When Cu3SbSe4 in I-42m is calculated with DFT-PBE, the lattice parameter a is 5.727 angstrom and the cell length c is 11.42 angstrom. In the lab, it shows a = 5.654, c = 11.256 Å (298 K).